Relaxed structures from a DFT study of these cases:
- a 2-atom Mn cluster on bare RuO2(110)
- a single Mn adatom on bare RuO2(110)
- a 3-atom Mn cluster on bare RuO2(110)
- a 4-atom Mn cluster on bare RuO2(110)
- a 5-atom Mn cluster on bare RuO2(110)
- a 6-atom Mn cluster on bare RuO2(110)

They can include metastable forms and reference structures, such as a clean host or a free molecule. Learned potentials proposed many of the starting structures, and made any amorphous part.

A slab (Mn4O72Ru36, net moment 7.4 μB), relaxed in PBEsol with the first 36 atoms held:
112
Lattice="11.253 0 0 -4.1649 10.4539 0 0 0 27.3" pbc="T T F"
O 0 0 2
O 8.684 1.742 2
O 6.114 3.484 2
O 3.544 5.227 2
O 0.975 6.969 2
O -1.595 8.711 2
O 2.367 0.725 3.229
Ru 4.342 0.871 3.229
Ru 9.968 0.871 3.229
O 6.316 1.017 3.229
O -0.202 2.467 3.229
Ru 1.772 2.613 3.229
Ru 7.399 2.613 3.229
O 3.747 2.759 3.229
O 8.481 4.21 3.229
Ru -0.797 4.356 3.229
Ru 4.829 4.356 3.229
O 1.177 4.502 3.229
O 5.912 5.952 3.229
Ru 2.259 6.098 3.229
Ru 7.886 6.098 3.229
O -1.393 6.244 3.229
O 3.342 7.694 3.229
Ru -0.31 7.84 3.229
Ru 5.316 7.84 3.229
O 7.291 7.986 3.229
O 0.772 9.437 3.229
Ru -2.88 9.582 3.229
Ru 2.747 9.582 3.229
O 4.721 9.728 3.229
O 0 0 4.457
O 8.684 1.742 4.457
O 6.114 3.484 4.457
O 3.544 5.227 4.457
O 0.975 6.969 4.457
O -1.595 8.711 4.457
O 4.338 0.881 5.112
O 1.773 2.623 5.114
O -0.788 4.353 5.114
O 7.897 6.086 5.109
O 5.319 7.834 5.101
O 2.735 9.594 5.1
Ru 5.619 0.007 6.315
Ru 3.053 1.744 6.33
Ru 0.489 3.489 6.328
Ru -2.078 5.219 6.328
Ru 6.609 6.958 6.306
Ru 4.027 8.712 6.291
Ru 11.248 0.004 6.376
O 1.968 0.139 6.365
O 6.719 1.604 6.38
Ru 8.687 1.74 6.4
O -0.602 1.886 6.352
O 4.143 3.349 6.386
Ru 6.114 3.482 6.395
O 8.083 3.62 6.38
O 1.578 5.095 6.397
Ru 3.546 5.227 6.407
O 5.517 5.359 6.374
O -0.994 6.831 6.382
Ru 0.975 6.973 6.412
O 2.944 7.107 6.376
O 7.69 8.575 6.368
Ru -1.593 8.711 6.383
O 0.375 8.85 6.362
O 5.118 10.315 6.361
O 7.914 6.098 7.533
O 5.315 7.849 7.48
O 2.74 9.585 7.511
O 4.333 0.879 7.557
O 1.773 2.613 7.554
O -0.8 4.345 7.565
O -0.004 0.083 8.285
O 8.741 1.75 8.348
O 6.116 3.447 8.328
O 3.545 5.255 8.349
O -1.544 8.735 8.299
O 0.966 6.99 8.363
O 5.911 6.025 9.297
O 7.29 8.055 9.299
Ru 4.334 0.892 9.436
Ru 1.782 2.668 9.422
Ru 5.269 7.938 9.4
Ru 2.707 9.606 9.372
O 6.282 0.981 9.53
Ru -0.725 4.381 9.451
Ru 7.896 6.168 9.486
O 3.325 7.779 9.549
Ru -2.824 9.705 9.466
O 2.392 0.808 9.58
Ru 9.994 0.867 9.631
Ru 7.392 2.544 9.579
O 3.734 2.762 9.609
Ru 4.83 4.331 9.554
O 1.219 4.531 9.583
O -1.395 6.222 9.602
Ru 2.277 6.166 9.624
Ru -0.342 7.842 9.624
O 0.743 9.482 9.583
O 4.673 9.753 9.566
O -0.149 2.491 9.66
O 8.539 4.231 9.694
O 8.697 1.71 10.704
O 0.96 6.992 10.694
O -1.803 8.609 10.793
O 7.033 10.213 10.811
O 5.997 3.256 10.915
O 3.723 5.492 10.874
Mn 7.34 4.41 11.132
Mn 5.437 6.186 11.058
Mn 7.498 8.273 11.178
Mn 7.154 6.328 12.578

A slab (Mn4O72Ru36, net moment 3.2 μB), relaxed in PBEsol with the first 36 atoms held:
112
Lattice="11.253 0 0 -4.1649 10.4539 0 0 0 27.3" pbc="T T F"
O 0 0 2
O 8.684 1.742 2
O 6.114 3.484 2
O 3.544 5.227 2
O 0.975 6.969 2
O -1.595 8.711 2
O 2.367 0.725 3.229
Ru 4.342 0.871 3.229
Ru 9.968 0.871 3.229
O 6.316 1.017 3.229
O -0.202 2.467 3.229
Ru 1.772 2.613 3.229
Ru 7.399 2.613 3.229
O 3.747 2.759 3.229
O 8.481 4.21 3.229
Ru -0.797 4.356 3.229
Ru 4.829 4.356 3.229
O 1.177 4.502 3.229
O 5.912 5.952 3.229
Ru 2.259 6.098 3.229
Ru 7.886 6.098 3.229
O -1.393 6.244 3.229
O 3.342 7.694 3.229
Ru -0.31 7.84 3.229
Ru 5.316 7.84 3.229
O 7.291 7.986 3.229
O 0.772 9.437 3.229
Ru -2.88 9.582 3.229
Ru 2.747 9.582 3.229
O 4.721 9.728 3.229
O 0 0 4.457
O 8.684 1.742 4.457
O 6.114 3.484 4.457
O 3.544 5.227 4.457
O 0.975 6.969 4.457
O -1.595 8.711 4.457
O 4.35 0.872 5.115
O 1.798 2.608 5.108
O -0.78 4.364 5.098
O 7.883 6.109 5.099
O 5.299 7.849 5.101
O 2.737 9.588 5.112
Ru 5.628 0.005 6.336
Ru 3.07 1.739 6.328
O -0.589 1.891 6.337
Ru 0.501 3.49 6.303
Ru -2.071 5.23 6.293
Ru 6.591 6.98 6.295
Ru 4.019 8.715 6.318
Ru 11.246 0.013 6.384
O 1.964 0.146 6.369
O 6.726 1.604 6.384
Ru 8.702 1.739 6.379
O 4.157 3.347 6.393
Ru 6.13 3.48 6.406
O 8.1 3.619 6.364
O 1.58 5.097 6.387
Ru 3.553 5.227 6.412
O 5.521 5.364 6.373
O -0.995 6.841 6.379
Ru 0.974 6.977 6.398
O 2.943 7.106 6.38
O 7.682 8.583 6.382
Ru -1.603 8.723 6.407
O 0.374 8.856 6.381
O 5.12 10.313 6.354
O 1.777 2.603 7.53
O -0.787 4.332 7.492
O 7.874 6.105 7.466
O 5.295 7.852 7.529
O 4.352 0.865 7.576
O 2.745 9.592 7.559
O -0.015 0.047 8.319
O 8.716 1.695 8.305
O 6.128 3.503 8.337
O 1.011 6.991 8.341
O -1.573 8.786 8.341
O 3.57 5.231 8.36
O -1.416 6.279 9.307
Ru 1.858 2.623 9.402
O 8.484 4.28 9.405
Ru 7.774 6.19 9.391
Ru 5.246 7.895 9.401
Ru 2.734 9.595 9.436
Ru 4.369 0.896 9.461
Ru 7.488 2.547 9.525
Ru -0.764 4.395 9.46
O 1.22 4.463 9.509
Ru -0.268 7.907 9.54
O 2.393 0.752 9.616
O 6.352 1.009 9.631
O 3.81 2.755 9.585
Ru 4.891 4.385 9.616
O 5.882 6.046 9.583
Ru 2.269 6.069 9.619
O 3.296 7.722 9.62
O 7.185 8.08 9.555
Ru -2.942 9.659 9.557
O 4.671 9.742 9.588
Ru 9.957 0.83 9.657
O -0.116 2.482 9.667
O 0.796 9.489 9.667
O 3.568 5.212 10.686
O 6.398 3.735 10.842
O 0.765 6.67 10.877
Mn -1.939 6.977 10.918
O -1.689 8.738 10.914
Mn 8.146 4.323 11.227
Mn -1.12 2.811 11.304
O 10.195 1.034 11.519
Mn -0.47 5.491 11.662
O -1.593 4.198 12.439

A slab (Mn4O72Ru36, net moment 8.1 μB), relaxed in r2SCAN+rVV10 with the first 36 atoms held:
112
Lattice="11.253 0 0 -4.1649 10.4539 0 0 0 27.3" pbc="T T F"
O 0 0 2
O 8.684 1.742 2
O 6.114 3.484 2
O 3.544 5.227 2
O 0.975 6.969 2
O -1.595 8.711 2
O 2.367 0.725 3.229
Ru 4.342 0.871 3.229
Ru 9.968 0.871 3.229
O 6.316 1.017 3.229
O -0.202 2.467 3.229
Ru 1.772 2.613 3.229
Ru 7.399 2.613 3.229
O 3.747 2.759 3.229
O 8.481 4.21 3.229
Ru -0.797 4.356 3.229
Ru 4.829 4.356 3.229
O 1.177 4.502 3.229
O 5.912 5.952 3.229
Ru 2.259 6.098 3.229
Ru 7.886 6.098 3.229
O -1.393 6.244 3.229
O 3.342 7.694 3.229
Ru -0.31 7.84 3.229
Ru 5.316 7.84 3.229
O 7.291 7.986 3.229
O 0.772 9.437 3.229
Ru -2.88 9.582 3.229
Ru 2.747 9.582 3.229
O 4.721 9.728 3.229
O 0 0 4.457
O 8.684 1.742 4.457
O 6.114 3.484 4.457
O 3.544 5.227 4.457
O 0.975 6.969 4.457
O -1.595 8.711 4.457
O 4.348 0.871 5.108
O 1.772 2.614 5.102
O -0.804 4.356 5.108
O 7.885 6.097 5.106
O 5.316 7.84 5.107
O 2.748 9.584 5.106
Ru 5.627 0.005 6.339
Ru 3.052 1.742 6.337
Ru 0.492 3.485 6.337
Ru 9.17 5.222 6.339
Ru 6.601 6.969 6.338
Ru 4.031 8.711 6.338
O 1.974 0.141 6.379
O 6.708 1.599 6.39
Ru 8.681 1.742 6.42
O -0.594 1.886 6.383
O 4.139 3.341 6.38
Ru 6.116 3.484 6.419
O 8.089 3.627 6.388
O 1.571 5.085 6.382
Ru 3.545 5.229 6.39
O 5.524 5.372 6.38
O -0.999 6.818 6.389
Ru 0.97 6.973 6.42
O 2.945 7.122 6.384
O 7.688 8.559 6.384
Ru -1.591 8.707 6.42
O 0.379 8.863 6.391
O 5.109 10.308 6.378
Ru 7.088 10.451 6.39
O 4.347 0.883 7.567
O 1.772 2.613 7.553
O -0.803 4.343 7.567
O 7.877 6.099 7.589
O 5.316 7.84 7.595
O 2.755 9.582 7.589
O 3.59 5.289 8.293
O 7.043 10.391 8.293
O 8.657 1.729 8.372
O 6.141 3.497 8.372
O 0.971 7.021 8.371
O -1.591 8.659 8.371
O 2.38 0.696 9.393
O -0.209 2.48 9.432
O 3.753 2.746 9.432
O 1.164 4.53 9.393
Ru 7.863 6.105 9.447
Ru 2.769 9.575 9.447
Ru 4.406 0.819 9.461
Ru 9.951 0.836 9.544
Ru 1.772 2.613 9.466
Ru -0.862 4.408 9.462
Ru 4.847 4.39 9.544
Ru 2.282 6.131 9.535
Ru 5.316 7.84 9.458
Ru -2.902 9.549 9.535
O 6.364 0.987 9.667
Ru 7.399 2.613 9.683
O 8.433 4.24 9.667
O 5.902 5.974 9.682
O -1.44 6.268 9.681
O 3.364 7.7 9.674
Ru -0.31 7.84 9.689
O 7.269 7.981 9.674
O 0.819 9.412 9.681
O 4.731 9.706 9.682
O 0.2 0.293 10.945
O 8.922 1.886 10.887
O 5.875 3.34 10.887
O 3.344 4.933 10.945
O 0.923 6.684 10.884
O -1.544 8.996 10.884
Mn 2.244 0.475 11.426
Mn 1.3 4.752 11.426
Mn -0.386 2.266 11.466
Mn 3.93 2.96 11.466

A slab (Mn4O72Ru36, net moment 4.4 μB), relaxed in RPBE with the first 36 atoms held:
112
Lattice="11.253 0 0 -4.1649 10.4539 0 0 0 27.3" pbc="T T F"
O 0 0 2
O 8.684 1.742 2
O 6.114 3.484 2
O 3.544 5.227 2
O 0.975 6.969 2
O -1.595 8.711 2
O 2.367 0.725 3.229
Ru 4.342 0.871 3.229
Ru 9.968 0.871 3.229
O 6.316 1.017 3.229
O -0.202 2.467 3.229
Ru 1.772 2.613 3.229
Ru 7.399 2.613 3.229
O 3.747 2.759 3.229
O 8.481 4.21 3.229
Ru -0.797 4.356 3.229
Ru 4.829 4.356 3.229
O 1.177 4.502 3.229
O 5.912 5.952 3.229
Ru 2.259 6.098 3.229
Ru 7.886 6.098 3.229
O -1.393 6.244 3.229
O 3.342 7.694 3.229
Ru -0.31 7.84 3.229
Ru 5.316 7.84 3.229
O 7.291 7.986 3.229
O 0.772 9.437 3.229
Ru -2.88 9.582 3.229
Ru 2.747 9.582 3.229
O 4.721 9.728 3.229
O 0 0 4.457
O 8.684 1.742 4.457
O 6.114 3.484 4.457
O 3.544 5.227 4.457
O 0.975 6.969 4.457
O -1.595 8.711 4.457
O 1.772 2.613 5.141
O -0.809 4.364 5.15
O 4.353 0.863 5.15
O 7.881 6.101 5.153
O 5.316 7.84 5.158
O 2.752 9.579 5.153
O 1.971 0.137 6.437
Ru 3.062 1.739 6.391
O -0.602 1.881 6.442
O 4.146 3.345 6.437
Ru 0.482 3.488 6.391
O 1.574 5.09 6.442
Ru 3.546 5.229 6.435
Ru 9.168 5.229 6.411
O 5.519 5.367 6.437
Ru 6.599 6.97 6.416
O 2.944 7.113 6.436
O 7.689 8.567 6.438
Ru 4.033 8.71 6.416
O 5.114 10.313 6.436
Ru 1.465 10.451 6.411
Ru 7.087 10.451 6.435
O 6.712 1.601 6.459
Ru 8.682 1.741 6.473
Ru 6.116 3.485 6.473
O 8.086 3.625 6.456
O -0.996 6.827 6.457
Ru 0.975 6.971 6.473
Ru -1.595 8.709 6.473
O 0.376 8.853 6.459
O 1.772 2.613 7.61
O 4.35 0.866 7.658
O -0.805 4.36 7.659
O 7.878 6.103 7.692
O 5.316 7.84 7.704
O 2.754 9.578 7.692
O 3.586 5.288 8.385
O 7.047 10.392 8.385
O 8.662 1.736 8.475
O 6.137 3.493 8.474
O 0.972 6.992 8.475
O -1.594 8.686 8.475
Ru 1.772 2.613 9.542
O 2.377 0.72 9.552
Ru 4.393 0.836 9.641
O -0.209 2.475 9.552
O 3.754 2.751 9.552
Ru -0.849 4.391 9.641
O 1.167 4.506 9.552
Ru 7.865 6.112 9.596
Ru 5.316 7.84 9.62
Ru 2.768 9.569 9.596
Ru 9.966 0.833 9.663
Ru 4.832 4.393 9.663
Ru 2.293 6.114 9.665
Ru -2.914 9.566 9.665
O 6.344 0.979 9.818
Ru 7.399 2.613 9.812
O 8.453 4.247 9.817
O 5.902 5.971 9.811
O -1.437 6.257 9.816
O 3.364 7.693 9.813
Ru -0.31 7.84 9.809
O 7.269 7.988 9.813
O 0.817 9.424 9.818
O 4.731 9.709 9.811
O 8.882 1.881 11.023
O 5.915 3.346 11.023
O 0.92 6.73 11.024
O -1.541 8.951 11.024
O 0.278 0.414 11.365
O 3.267 4.812 11.365
Mn 2.267 0.45 11.597
Mn -0.421 2.28 11.595
Mn 3.966 2.947 11.595
Mn 1.277 4.777 11.597

A slab (Mn4O72Ru36, net moment 2.4 μB), relaxed in r2SCAN+rVV10 with the first 36 atoms held:
112
Lattice="11.253 0 0 -4.1649 10.4539 0 0 0 27.3" pbc="T T F"
O 0 0 2
O 8.684 1.742 2
O 6.114 3.484 2
O 3.544 5.227 2
O 0.975 6.969 2
O -1.595 8.711 2
O 2.367 0.725 3.229
Ru 4.342 0.871 3.229
Ru 9.968 0.871 3.229
O 6.316 1.017 3.229
O -0.202 2.467 3.229
Ru 1.772 2.613 3.229
Ru 7.399 2.613 3.229
O 3.747 2.759 3.229
O 8.481 4.21 3.229
Ru -0.797 4.356 3.229
Ru 4.829 4.356 3.229
O 1.177 4.502 3.229
O 5.912 5.952 3.229
Ru 2.259 6.098 3.229
Ru 7.886 6.098 3.229
O -1.393 6.244 3.229
O 3.342 7.694 3.229
Ru -0.31 7.84 3.229
Ru 5.316 7.84 3.229
O 7.291 7.986 3.229
O 0.772 9.437 3.229
Ru -2.88 9.582 3.229
Ru 2.747 9.582 3.229
O 4.721 9.728 3.229
O 0 0 4.457
O 8.684 1.742 4.457
O 6.114 3.484 4.457
O 3.544 5.227 4.457
O 0.975 6.969 4.457
O -1.595 8.711 4.457
O 4.347 0.88 5.104
O 1.777 2.625 5.102
O -0.795 4.36 5.103
O 7.892 6.096 5.107
O 5.317 7.838 5.105
O 2.749 9.587 5.102
Ru 5.635 0.006 6.331
Ru 3.057 1.748 6.332
Ru 0.49 3.494 6.325
Ru 9.163 5.236 6.341
Ru 6.609 6.963 6.345
Ru 4.038 8.703 6.326
Ru -0.003 0.008 6.397
O 1.975 0.155 6.373
O 6.72 1.598 6.395
Ru 8.694 1.742 6.418
O -0.591 1.9 6.352
O 4.138 3.344 6.386
Ru 6.116 3.49 6.409
O 8.092 3.632 6.391
O 1.565 5.091 6.395
Ru 3.543 5.233 6.419
O 5.521 5.373 6.384
O -1.001 6.831 6.393
Ru 0.974 6.978 6.434
O 2.947 7.119 6.391
O 7.685 8.57 6.388
Ru -1.591 8.717 6.405
O 0.387 8.865 6.373
O 5.116 10.305 6.371
O 4.341 0.881 7.572
O 1.775 2.622 7.578
O -0.801 4.354 7.575
O 7.895 6.095 7.59
O 5.33 7.827 7.554
O 2.749 9.59 7.572
O -0.016 0.087 8.308
O 6.107 3.472 8.33
O 3.526 5.248 8.345
O -1.55 8.748 8.318
O 8.748 1.731 8.362
O 0.965 6.997 8.392
Ru 4.338 0.895 9.43
Ru 1.775 2.664 9.434
Ru -0.741 4.386 9.432
O 7.297 8.046 9.42
Ru 2.716 9.611 9.432
O 5.894 5.998 9.497
Ru 5.274 7.94 9.475
Ru -2.837 9.692 9.491
O 2.387 0.797 9.597
O 6.291 1.024 9.589
Ru 7.407 2.561 9.561
O 3.738 2.771 9.642
Ru 4.807 4.343 9.556
Ru 7.885 6.14 9.558
O -1.389 6.225 9.613
O 3.326 7.771 9.621
O 4.683 9.762 9.643
Ru 9.998 0.871 9.721
O -0.151 2.502 9.74
O 8.518 4.216 9.658
O 1.202 4.534 9.659
Ru 2.276 6.159 9.678
Ru -0.341 7.85 9.675
O 0.743 9.486 9.667
O 8.718 1.75 10.802
O 0.969 7.004 10.779
O 6.16 3.567 10.861
O 3.694 5.409 10.912
O -1.8 8.638 10.865
O 7.063 10.294 10.884
Mn 5.368 6.255 11.412
Mn 7.519 8.297 11.366
Mn 7.779 4.348 11.524
Mn 7.512 6.388 13.111

A slab (Mn4O72Ru36, net moment 9.6 μB), relaxed in RPBE with the first 36 atoms held:
112
Lattice="11.253 0 0 -4.1649 10.4539 0 0 0 27.3" pbc="T T F"
O 0 0 2
O 8.684 1.742 2
O 6.114 3.484 2
O 3.544 5.227 2
O 0.975 6.969 2
O -1.595 8.711 2
O 2.367 0.725 3.229
Ru 4.342 0.871 3.229
Ru 9.968 0.871 3.229
O 6.316 1.017 3.229
O -0.202 2.467 3.229
Ru 1.772 2.613 3.229
Ru 7.399 2.613 3.229
O 3.747 2.759 3.229
O 8.481 4.21 3.229
Ru -0.797 4.356 3.229
Ru 4.829 4.356 3.229
O 1.177 4.502 3.229
O 5.912 5.952 3.229
Ru 2.259 6.098 3.229
Ru 7.886 6.098 3.229
O -1.393 6.244 3.229
O 3.342 7.694 3.229
Ru -0.31 7.84 3.229
Ru 5.316 7.84 3.229
O 7.291 7.986 3.229
O 0.772 9.437 3.229
Ru -2.88 9.582 3.229
Ru 2.747 9.582 3.229
O 4.721 9.728 3.229
O 0 0 4.457
O 8.684 1.742 4.457
O 6.114 3.484 4.457
O 3.544 5.227 4.457
O 0.975 6.969 4.457
O -1.595 8.711 4.457
O 4.344 0.88 5.148
O 1.775 2.622 5.148
O 7.895 6.094 5.15
O 5.32 7.837 5.145
O 2.742 9.593 5.144
O -0.794 4.359 5.151
Ru 5.626 0.008 6.393
Ru 11.249 0.006 6.441
O 1.971 0.146 6.429
Ru 3.056 1.746 6.402
O -0.597 1.892 6.419
Ru 0.487 3.492 6.392
Ru 9.166 5.231 6.413
O 5.519 5.368 6.44
Ru 6.609 6.961 6.4
O 2.944 7.115 6.439
O 7.689 8.571 6.444
Ru 4.035 8.706 6.384
O 0.378 8.857 6.443
O 5.117 10.311 6.429
O 6.719 1.607 6.465
Ru 8.691 1.741 6.478
O 4.143 3.349 6.451
Ru 6.114 3.488 6.476
O 8.086 3.625 6.455
O 1.571 5.094 6.457
Ru 3.543 5.233 6.464
O -0.998 6.835 6.463
Ru 0.974 6.976 6.488
Ru -1.593 8.717 6.465
O 5.321 7.838 7.632
O 2.746 9.59 7.647
O 4.332 0.881 7.671
O 1.772 2.614 7.667
O -0.797 4.349 7.674
O 7.898 6.095 7.675
O 0.003 0.068 8.39
O 3.543 5.259 8.428
O -1.56 8.748 8.431
O 8.744 1.745 8.47
O 6.123 3.481 8.455
O 0.98 6.99 8.491
Ru 2.718 9.619 9.546
Ru 4.343 0.899 9.578
Ru 1.786 2.665 9.567
Ru -0.712 4.373 9.583
O 5.9 6.002 9.648
Ru 5.29 7.933 9.604
O 7.299 8.043 9.565
O 2.394 0.803 9.744
O 6.295 1.024 9.705
Ru 7.421 2.568 9.719
O 3.744 2.767 9.726
Ru 4.791 4.365 9.707
Ru 7.9 6.144 9.691
O -1.376 6.219 9.746
O 3.339 7.778 9.734
Ru -2.853 9.704 9.654
O 4.684 9.754 9.745
Ru 10.019 0.851 9.828
O 8.547 4.231 9.848
O 1.235 4.532 9.771
Ru 2.299 6.156 9.806
Ru -0.329 7.84 9.78
O 0.751 9.483 9.775
O -0.142 2.487 9.871
O 8.712 1.734 10.918
O 0.986 7.001 10.896
O 6.123 3.527 11.042
O -1.778 8.651 11.029
O 3.688 5.419 11.146
O 7.06 10.252 11.088
Mn 7.577 8.231 11.533
Mn 7.673 4.448 11.649
Mn 5.338 6.315 11.559
Mn 7.22 6.414 13.263

A slab (Mn5O72Ru36, net moment 2 μB), relaxed in PBEsol with the first 36 atoms held:
113
Lattice="11.253 0 0 -4.1649 10.4539 0 0 0 27.3" pbc="T T F"
O 0 0 2
O 8.684 1.742 2
O 6.114 3.484 2
O 3.544 5.227 2
O 0.975 6.969 2
O -1.595 8.711 2
O 2.367 0.725 3.229
Ru 4.342 0.871 3.229
Ru 9.968 0.871 3.229
O 6.316 1.017 3.229
O -0.202 2.467 3.229
Ru 1.772 2.613 3.229
Ru 7.399 2.613 3.229
O 3.747 2.759 3.229
O 8.481 4.21 3.229
Ru -0.797 4.356 3.229
Ru 4.829 4.356 3.229
O 1.177 4.502 3.229
O 5.912 5.952 3.229
Ru 2.259 6.098 3.229
Ru 7.886 6.098 3.229
O -1.393 6.244 3.229
O 3.342 7.694 3.229
Ru -0.31 7.84 3.229
Ru 5.316 7.84 3.229
O 7.291 7.986 3.229
O 0.772 9.437 3.229
Ru -2.88 9.582 3.229
Ru 2.747 9.582 3.229
O 4.721 9.728 3.229
O 0 0 4.457
O 8.684 1.742 4.457
O 6.114 3.484 4.457
O 3.544 5.227 4.457
O 0.975 6.969 4.457
O -1.595 8.711 4.457
O 4.34 0.862 5.12
O 1.78 2.598 5.112
O -0.783 4.342 5.103
O 7.881 6.103 5.097
O 5.295 7.851 5.11
O 2.736 9.585 5.117
Ru 3.062 1.736 6.339
Ru 0.497 3.476 6.322
Ru -2.075 5.224 6.289
Ru 6.583 6.983 6.304
Ru 4.023 8.715 6.338
Ru 1.459 10.451 6.342
O 1.967 0.136 6.386
O 6.715 1.596 6.353
Ru 8.681 1.738 6.39
O -0.601 1.879 6.395
O 4.141 3.343 6.362
Ru 6.114 3.478 6.359
O 8.083 3.617 6.365
O 1.575 5.084 6.379
Ru 3.543 5.221 6.395
O 5.51 5.361 6.37
O -0.991 6.831 6.367
Ru 0.977 6.965 6.404
O 2.945 7.103 6.391
O 7.685 8.576 6.371
Ru -1.594 8.711 6.38
O 0.376 8.845 6.386
O 5.118 10.312 6.382
Ru -4.165 10.451 6.41
O -0.786 4.36 7.506
O 7.879 6.095 7.453
O 5.279 7.851 7.546
O 4.347 0.866 7.582
O 1.784 2.603 7.565
O 2.746 9.588 7.578
O 8.644 1.678 8.337
O 6.05 3.364 8.261
O -1.574 8.746 8.305
O 11.238 0.007 8.379
O 3.514 5.194 8.354
O 1.015 6.969 8.359
O 8.503 4.142 9.305
O 5.926 5.897 9.345
O -1.369 6.192 9.315
Ru 1.813 2.576 9.441
Ru 7.921 6.008 9.359
O 7.308 7.933 9.362
Ru 4.34 0.822 9.463
Ru 7.333 2.549 9.502
Ru -0.723 4.29 9.452
Ru 4.811 4.256 9.482
Ru -0.308 7.842 9.522
Ru 5.316 7.78 9.539
Ru 2.71 9.536 9.461
Ru -2.849 9.591 9.531
O 2.396 0.706 9.636
Ru 9.972 0.947 9.606
O -0.142 2.476 9.595
O 3.755 2.686 9.641
O 1.222 4.436 9.631
Ru 2.281 6.071 9.635
O 0.767 9.414 9.615
O 6.282 0.957 9.669
O 3.336 7.692 9.66
O 4.668 9.725 9.791
O 8.747 2.019 10.826
O 3.775 5.329 10.802
O 0.786 6.758 10.829
O 0.07 0.09 10.877
O 6.45 3.869 11.1
Mn 7.671 7.722 11.136
Mn 8.417 3.951 11.224
Mn 5.73 5.69 11.23
Mn -1.045 6.199 11.219
O -1.798 8.05 11.188
Mn 5.846 9.389 11.345

A slab (Mn5O72Ru36, net moment 3 μB), relaxed in PBEsol with the first 36 atoms held:
113
Lattice="11.253 0 0 -4.1649 10.4539 0 0 0 27.3" pbc="T T F"
O 0 0 2
O 8.684 1.742 2
O 6.114 3.484 2
O 3.544 5.227 2
O 0.975 6.969 2
O -1.595 8.711 2
O 2.367 0.725 3.229
Ru 4.342 0.871 3.229
Ru 9.968 0.871 3.229
O 6.316 1.017 3.229
O -0.202 2.467 3.229
Ru 1.772 2.613 3.229
Ru 7.399 2.613 3.229
O 3.747 2.759 3.229
O 8.481 4.21 3.229
Ru -0.797 4.356 3.229
Ru 4.829 4.356 3.229
O 1.177 4.502 3.229
O 5.912 5.952 3.229
Ru 2.259 6.098 3.229
Ru 7.886 6.098 3.229
O -1.393 6.244 3.229
O 3.342 7.694 3.229
Ru -0.31 7.84 3.229
Ru 5.316 7.84 3.229
O 7.291 7.986 3.229
O 0.772 9.437 3.229
Ru -2.88 9.582 3.229
Ru 2.747 9.582 3.229
O 4.721 9.728 3.229
O 0 0 4.457
O 8.684 1.742 4.457
O 6.114 3.484 4.457
O 3.544 5.227 4.457
O 0.975 6.969 4.457
O -1.595 8.711 4.457
O 4.32 0.845 5.115
O 1.757 2.583 5.114
O -0.803 4.329 5.111
O 7.884 6.081 5.11
O 5.307 7.831 5.108
O 2.721 9.569 5.114
Ru 3.039 1.716 6.332
O 4.121 3.317 6.302
Ru 0.483 3.463 6.329
Ru 9.162 5.212 6.321
Ru 6.606 6.968 6.318
Ru 4.019 8.702 6.317
O 5.101 10.307 6.349
Ru 1.445 10.441 6.337
O 1.952 0.115 6.424
O 6.69 1.595 6.356
Ru 8.657 1.734 6.378
O -0.62 1.867 6.392
Ru 6.081 3.479 6.36
O 8.053 3.616 6.391
O 1.57 5.065 6.356
Ru 3.545 5.197 6.366
O 5.508 5.362 6.372
O -1 6.812 6.362
Ru 0.971 6.944 6.388
O 2.946 7.08 6.399
O 7.683 8.567 6.37
Ru -1.6 8.689 6.413
O 0.368 8.828 6.406
Ru 7.066 10.443 6.407
O -0.801 4.337 7.535
O 7.913 6.105 7.532
O 5.33 7.875 7.504
O 4.326 0.872 7.571
O 1.774 2.6 7.568
O 2.75 9.589 7.552
O 8.65 1.676 8.314
O 5.945 3.37 8.282
O 3.498 5.032 8.29
O 0.909 6.896 8.331
O -1.612 8.639 8.372
O 7.017 10.436 8.36
O 3.281 7.659 9.308
Ru 7.228 2.486 9.397
O 8.47 4.143 9.396
Ru -0.781 4.29 9.421
Ru 2.213 5.936 9.431
O 5.884 5.905 9.39
Ru 4.238 0.819 9.45
O -0.191 2.438 9.536
Ru 1.766 2.531 9.452
Ru 7.887 6.021 9.506
Ru 5.255 7.779 9.452
O 7.258 7.925 9.484
O 0.693 9.411 9.547
Ru -2.918 9.559 9.55
Ru 2.636 9.556 9.461
O 2.304 0.664 9.582
Ru 9.914 0.921 9.585
Ru 4.783 4.286 9.614
O -1.369 6.134 9.65
Ru -0.318 7.768 9.619
O 6.194 0.924 9.683
O 1.149 4.389 9.664
O 4.617 9.732 9.71
O 3.703 2.695 9.773
O 8.632 2.015 10.807
O 1.25 7.065 10.792
O -1.741 8.502 10.84
O 6.945 10.32 10.862
Mn 3.204 7.283 11.104
Mn 7.947 3.827 11.157
O 3.963 5.59 11.281
Mn 5.835 5.95 11.314
O 6.148 4.113 11.417
Mn 7.87 7.709 11.393
Mn 5.588 9.145 11.41
